DFT results

| Crystal | Space group | Case | Theory | Remark | Result | observed |
|---|---|---|---|---|---|---|
| (102) tetragonal Cu2SCl surface | No. 115 | - | r2SCAN meta-GGA | - | γ_surf 0.4 J m-2 | - |
| rhombohedral ZnNi3O7 | No. 148 | - | r2SCAN meta-GGA | - | average volume per atom 10 Å3/atom | - |
| (01-12) rhombohedral Ti3Cr4C7 surface | No. 166 | without spin polarization | DFT (PBEsol) | - | γ_surf 2.7 J m-2 | - |
| antifluorite K2O | No. 225 | - | r2SCAN meta-GGA | - | average sound velocity vm 2.70 km/s; maximum speed of sound in any direction 5.27 km/s; minimum sound velocity over all directions 2.02 km/s; longitudinal acoustic impedance of the polycrystalline aggregate 11.3 MRayl; Cahill's glass limit of the phonon thermal conductivity at 300 K 0.64 W/mK | - |
| ZnInPS | R3m | temperature: 300 | Boltzmann equation in r²SCAN+rVV10 | - | r²SCAN+rVV10 κl,avg at T = 300 K 15.4 W/mK; minimum principal component of κph(300 K) from the BTE at the r²SCAN level 14.73 W/mK; ratio of largest to smallest principal lattice thermal conductivity at 300 K from the phonon Boltzmann equation at the r²SCAN level 1.14; mean phonon Γ/ω at 300 K (r2SCAN BTE) 1.93 %; relative coherence contribution to the lattice thermal conductivity at 300 K (BTE, r2SCAN) 0.72 % | - |
| NaAu2Tl | Pmma | (001) surface | r2SCAN meta-GGA | - | γ_surf 0.3 J m-2 | - |
| ZnCoO2 | Pmc21 | - | r²SCAN+U | - | enthalpy of formation -1.5 eV/atom | - |
| rhombohedral PdVO2 | No. 166 | - | r2SCAN meta-GGA | - | magnetic moment per atom 0.0 μB/atom | - |
| rhombohedral V3Si2N6 | No. 160 | - | r2SCAN meta-GGA | - | shear elastic modulus 80 GPa; elastic modulus 196 GPa | - |
| orthorhombic Hf2ZrN | No. 65 | - | r2SCAN meta-GGA | - | mass per unit volume 10.88 g/cc; E_hull (compound itself excluded from the hull) 6 meV/atom; cohesive energy of the solid 6.88 eV/atom; density of states at the Fermi energy 0.40 per eV per atom | - |
| trigonal MgCd4Ge2Te4Se3 | No. 156 | - | r2SCAN meta-GGA | - | magnetic moment per atom 0.0 μB/atom | - |
| hexagonal CaAl3 | No. 194 | - | r2SCAN meta-GGA | - | magnetic moment per atom 0.0 μB/atom | - |
| monoclinic ordered Mg0.25Cd0.25Zn0.5Te | No. 6 | - | r2SCAN meta-GGA | - | electronic contribution to the dielectric constant from r2SCAN 6.86 | - |
| Hf14Zr2C9 | P3m1 | - | r2SCAN meta-GGA | - | enthalpy of formation -0.8 eV/atom | - |
| cubic Th3Sb4 | No. 220 | temperature: 600, bands: hse06, carriers: holes, doping: 19 | strained cells' stresses (r²SCAN) | - | longitudinal (P-wave) modulus fed into AMSET 141 GPa | - |
| tetragonal Os11IrSi12 | No. 123 | - | r2SCAN meta-GGA | - | shear elastic modulus 157 GPa; elastic modulus 403 GPa | - |
| Nb2ON2F | I4/mmm | - | r2SCAN meta-GGA | - | bulk modulus B0 255 GPa | - |
| orthorhombic SrGa2O4 | No. 59 | - | PBE0 | - | calculated minimum direct energy gap 5.63 eV; calculated band-gap energy (incl. SOC) 5.52 eV; mass per unit volume 5.49 g/cc; E_hull (compound itself excluded from the hull) 74 meV/atom | SrGa2O4 (phase not stated): optical gap 4.7 eV (optical absorption) |
| triclinic Ba8Fe7GaSi4O28 | No. 1 | - | r²SCAN+U | - | bulk modulus B0 89 GPa | - |
| cubic Sc8Bi7Se | No. 225 | - | r2SCAN meta-GGA | - | electrical resistivity at 300 K 28 μΩ·cm | - |
| rhombohedral LiBeAl3(NO2)F13 | No. 160 | - | r²SCAN+rVV10 | - | shear elastic modulus 16 GPa; elastic modulus 43 GPa | - |
| hexagonal BeSe | No. 186 | - | r²SCAN+rVV10 | - | lattice thermal conductivity along the most conductive direction at 300 K (BTE, r2SCAN) 84.12 W/mK | - |
| monoclinic Y4ZrRu2N | No. 15 | spin-orbit: if heavy | r2SCAN meta-GGA | - | ρ(300 K) for 8 nm × 8 nm wire (r2SCAN, SOC-corrected where applicable) 98.4 μΩ·cm | - |
| Re4Al3 | I4/mmm | (107) surface | r2SCAN meta-GGA | - | WF 4.7 eV | - |
| monoclinic CaBeB2O5 | No. 5 | - | r2SCAN meta-GGA | - | mass per unit volume 2.85 g/cc; E_hull (compound itself excluded from the hull) 80 meV/atom; cohesive energy of the solid 6.44 eV/atom | - |
| tetragonal Ba2V2O5 | No. 123 | - | r2SCAN meta-GGA | - | minimum plasma energy over polarizations 1.33 eV; ωp,mid/ωp,max (principal values) 1; flat-surface absorptance averaged over the solar spectrum 65 %; visible light transmittance of a film 10 nm thick 76 %; localized surface plasmon resonance quality factor −ε1/ε2 at 633 nm 0.00; R(633 nm) 18 % | - |
| γ′-TiNi3 | - | element: Ni | r²SCAN, harmonic | - | minimum optical phonon frequency at q = 0 (r2SCAN, imaginary given as negative) 205 cm^-1; largest vibrational wavenumber at the Brillouin-zone centre (r2SCAN, LO shift omitted) 279 cm^-1; r2SCAN frequency of the softest cell-doubling mode (imaginary shown as negative) 136 cm^-1; frequency of the most unstable phonon mode from r2SCAN (negative, or 0 if all modes are stable) 0 cm^-1; r²SCAN maximum phonon frequency ω_max 297 cm^-1; average phonon frequency (r2SCAN) 212 cm^-1 | - |
| (010) orthorhombic AgMg2InS4 surface | No. 65 | - | r2SCAN meta-GGA | - | γ_surf 0.4 J m-2 | - |
| Y3MgO | Pm-3m | - | isotropic Eliashberg theory in r²SCAN | - | isotropic Migdal–Eliashberg critical temperature 0.0 K | - |
| hexagonal Ti2MoC2N | No. 194 | - | r2SCAN meta-GGA | - | calculated electronic band gap 0.0 eV | - |
| Ti2TlC | P63/mmc | spin-orbit: if heavy | the Boltzmann equation for a metal (on r²SCAN's electron-phonon coupling, with PBEsol's spin-orbit correction) | - | phonon contribution to the electrical resistivity at 300 K at the r2SCAN level, with any spin-orbit coupling (SOC) correction included 13.53 μΩ·cm; phonon-limited resistivity along the most conductive direction at 300 K 9.79 μΩ·cm; maximum-to-minimum directional resistivity ratio 5.85; conduction-electron mean free path at 300 K calculated with r2SCAN plus any correction for spin-orbit interaction 16.9 nm; Drude relaxation time at 300 K (r2SCAN, with any spin-orbit correction) 30.2 fs; ρ(300 K) for 8 nm × 8 nm wire (r2SCAN, SOC-corrected where applicable) 20.7 μΩ·cm | - |
| triclinic MgAl8NO13F3 | No. 2 | - | r²SCAN+rVV10 | the magnetic order is undecided | magnetic moment per atom 0.0 μB/atom | - |